MgO6WZr [#102] was studied in DFT-r2SCAN, where its nearest neighbours (W–O) equals 1.91 Å, its nearest neighbours (Mg–O) equals 2.08 Å and its nearest neighbours (Zr–O) equals 2.08 Å. C4H20MnN4Te2 [C2/c] was studied in r²SCAN+rVV10, where its field gradient Vzz (Mn) equals 5.05 ×10²¹ V/m², its field gradient's asymmetry (Mn) equals 0.13, its quadrupole coupling size (Mn) equals 40.3 MHz, its highest NQR line (Mn) equals 12.1 MHz, its field gradient Vzz (Te) equals 82.3 ×10²¹ V/m² and its field gradient's asymmetry (Te) equals 0.08. Within DFT-r2SCAN, Sc3NTe3 [P21/c] is found to have a mean Bader basin volume (Sc) of 11.4 Å³, a mean Bader basin volume (N) of 16.2 Å³ and a mean Bader basin volume (Te) of 39.9 Å³. Within r²SCAN+U shifted to the HSE06 gap, Cu2CoGaO4 [P-3m1] is found to have a refractive index at long wavelengths of 2.48, an electronic permittivity of 6.14, a refractive index at 589 nm of 2.69, a birefringence at long wavelengths of 0.217, a birefringence at 589 nm of 0.299 and an onset of direct absorption at 1 per μm of 3.13 eV. Within DFT-r2SCAN, Ag3GaMg6 [#11] is found to have a plasma frequency of 5.56 eV, a rms Fermi velocity of 8.88 ×10⁵ m/s, a resistivity times mean free path of 14.9 ×10⁻¹⁶ Ω m², a lowest plasma frequency of 5.33 eV, a highest plasma frequency of 5.71 eV and a resistivity times mean free path along best axis of 14.0 ×10⁻¹⁶ Ω m². Mg2Ni2PtZn5 [#127] was studied in DFT-r2SCAN, where its mean Bader charge (Mg) equals 1.59 e, its mean Bader charge (Ni) equals -0.87 e, its mean Bader charge (Pt) equals -1.15 e and its mean Bader charge (Zn) equals -0.06 e. Within DFT-HSE06, Tl2OsBr6 [I4/mmm] is found to have a calculated band gap of 1.31 eV. Within DFT-r2SCAN, TaPd12Sn3 [P4/mmm] is found to have an electrons per atom (filled shells, Ta 5d) of 3.6, a band centre from the Fermi level (filled shells, Ta 5d) of -3.87 eV, an electrons per atom (filled shells, Pd 4d) of 9.3, a band centre from the Fermi level (filled shells, Pd 4d) of -3.37 eV, an electrons per atom (filled shells, Sn 5s) of 1.4 and a band centre from the Fermi level (filled shells, Sn 5s) of -7.99 eV. Within DFT-r2SCAN, Au4Ge4Zr3 [#6] is found to have an electrons per atom (filled shells, Ge 4p) of 3.1 and a band centre from the Fermi level (filled shells, Ge 4p) of -3.52 eV. Within r²SCAN+rVV10, GeIn4S8Sn [#160] is found to have a volume of 24.2 Å³ per atom. AlPdY4Zn2 [#166] was studied in DFT-r2SCAN, where its formation energy equals -0.53 eV per atom. Within DFT-r2SCAN, GeS3Te2Y6 [#12] is found to have a bulk modulus of 76 GPa. F10NaY3 [#225] was studied in DFT-r2SCAN, where its electron effective mass equals 0.81 electron masses. Within r²SCAN+rVV10, S12Sn5Tl4 [#2] is found to have an electrons per atom (filled shells, Tl 6s) of 1.9, a band centre from the valence band top (filled shells, Tl 6s) of -3.96 eV, an electrons per atom (filled shells, Tl 6p) of 0.9, an electrons per atom (filled shells, Sn 5s) of 1.2, a band centre from the valence band top (filled shells, Sn 5s) of -8.03 eV and an electrons per atom (filled shells, Sn 5p) of 2.0. GaIrRuSi [#216] was studied in DFT-r2SCAN (remark: metallic, and in good metals electrons carry most of the heat), where its bulk over shear modulus equals 2.81, its longitudinal sound speed equals 5.58 km/s, its transverse sound speed equals 2.75 km/s, its mean sound speed equals 3.08 km/s, its Debye temperature equals 389 K and its minimum lattice thermal conductivity equals 1.1 W/(m K). Be2Na4O5Rb2 [#136] was studied in DFT-r2SCAN, where its energy above hull equals 0.0 meV/atom, its cohesive energy equals 4.02 eV/atom and its density equals 3.29 g/cm³.